DFT results

When inverse Heusler AlCoFe₂ is calculated with PET-OMat-S (machine-learned potential), the compression modulus is 186 GPa. When SnMgPAs [Cc] is calculated with DFT (PBEsol), the compression modulus is 56 GPa.